Computed values

InAl5Sb2As4 (space group Pm) by WC (remark: doubtful: it includes the strain energy of another functional's geometry) => excess enthalpy over a mechanical mixture of Pm InAl5Sb6 and Pm InAl5As6 31.53 meV atom⁻¹